Computed values

H at an interstitial site in amorphous Ga-Zn oxide (Ga:Zn = 5:1 at. ratio), averaged over sites by DD-PBE0 + transition-state theory with r2SCAN prefactors (remark: a learned potential made the glass; not checked against measurements) -> log10 of the hop rate (s⁻¹) for the lowest-barrier jump of metal-bound H to form a hydroxyl, charge state -1, 100 °C -3.9, log10 of the hop rate (s⁻¹) for the lowest-barrier jump of metal-bound H to form a hydroxyl, charge state -1, 250 °C 1.0, log10 of the hop rate (s⁻¹) for the lowest-barrier jump of metal-bound H to form a hydroxyl, charge state -1, 400 °C 3.8
substitutional H on an O site (H_O) in low-density amorphous InGaZnO4 (5.24 g/cm³), averaged over sites by HISS + transition-state theory with r2SCAN prefactors (remark: a learned potential made the glass; not checked against measurements) -> log10 of the hop rate (s⁻¹) for the lowest-barrier jump of metal-bound H to form a hydroxyl, charge state +1, 100 °C -6.7, log10 of the hop rate (s⁻¹) for the lowest-barrier jump of metal-bound H to form a hydroxyl, charge state +1, 250 °C -1.0, log10 of the hop rate (s⁻¹) for the lowest-barrier jump of metal-bound H to form a hydroxyl, charge state +1, 400 °C 2.2
an O vacancy holding two H in amorphous In-Ga-Zn oxide (In:Ga:Zn = 3:1:2), mean over sites by HSE06 + transition-state theory with r2SCAN prefactors (remark: a learned potential made the glass; not checked against measurements; in r2SCAN it would probably ionise first at some sites; a larger cell would probably lower r2SCAN's barrier at some sites) -> log10 of the per-second rate, lowest barrier, for 2 M–H → M–H + hydroxyl at charge 0 and 100 °C -1.5, log10 of the per-second rate, lowest barrier, for 2 M–H → M–H + hydroxyl at charge 0 and 250 °C 2.6, log10 of the per-second rate, lowest barrier, for 2 M–H → M–H + hydroxyl at charge 0 and 400 °C 4.9
an O vacancy holding one H in amorphous In-Ga-Zn oxide (In:Ga:Zn = 4:1:1), mean over sites by HSE06 + transition-state theory with r2SCAN prefactors (remark: a learned potential made the glass; not checked against measurements; in r2SCAN it would probably ionise first at some sites) -> log10 of the hop rate (s⁻¹) for the lowest-barrier jump of metal-bound H to form a hydroxyl, charge state +1, 100 °C -2.0, log10 of the hop rate (s⁻¹) for the lowest-barrier jump of metal-bound H to form a hydroxyl, charge state +1, 250 °C 2.2, log10 of the hop rate (s⁻¹) for the lowest-barrier jump of metal-bound H to form a hydroxyl, charge state +1, 400 °C 4.7
V_O containing one H in amorphous In_2Ga_1Zn_2O_x, averaged over sites by DD-PBE0 + transition-state theory with r2SCAN prefactors (remark: a learned potential made the glass; not checked against measurements; in r2SCAN it would probably ionise first at some sites) -> log10 of the hop rate (s⁻¹) for the lowest-barrier jump of metal-bound H to form a hydroxyl, charge state +1, 100 °C -3.1, log10 of the hop rate (s⁻¹) for the lowest-barrier jump of metal-bound H to form a hydroxyl, charge state +1, 250 °C 1.5, log10 of the hop rate (s⁻¹) for the lowest-barrier jump of metal-bound H to form a hydroxyl, charge state +1, 400 °C 4.1
doubly H-occupied O vacancy in amorphous indium gallium zinc oxide (In:Ga:Zn = 5:1:3), averaged over sites by HSE06 (relaxed in HSE06) + transition-state theory with r2SCAN prefactors (remark: a learned potential made the glass; not checked against measurements; a larger cell would probably lower r2SCAN's barrier at most sites) -> log10 of the per-second rate, lowest barrier, for 2 M–H → M–H + hydroxyl at charge 0 and 100 °C -4.4, log10 of the per-second rate, lowest barrier, for 2 M–H → M–H + hydroxyl at charge 0 and 250 °C 0.6, log10 of the per-second rate, lowest barrier, for 2 M–H → M–H + hydroxyl at charge 0 and 400 °C 3.4
an O vacancy holding two H in amorphous In-Zn oxide (In:Zn = 1:5), mean over sites by DD-PBE0 + transition-state theory with r2SCAN prefactors (remark: a learned potential made the glass; not checked against measurements; in r2SCAN it would probably ionise first at some sites) -> base-10 logarithm of the transition-state-theory rate (per second) of the lowest-barrier H hop between metal neighbors, q = 0, 100 °C 1.7, base-10 logarithm of the transition-state-theory rate (per second) of the lowest-barrier H hop between metal neighbors, q = 0, 250 °C 5.2, base-10 logarithm of the transition-state-theory rate (per second) of the lowest-barrier H hop between metal neighbors, q = 0, 400 °C 7.1
missing oxygen atom in amorphous In-Ga-Zn oxide with In, Ga and Zn in the atomic ratio 2:1:1, averaged over sites by HSE06 + transition-state theory with r2SCAN prefactors (remark: a learned potential made the glass; not checked against measurements) -> log10 of the vacancy hop rate (s⁻¹), lowest-barrier hop, charge state +2, 100 °C 4.5, log10 of the vacancy hop rate (s⁻¹), lowest-barrier hop, charge state +2, 250 °C 6.7, log10 of the vacancy hop rate (s⁻¹), lowest-barrier hop, charge state +2, 400 °C 8.1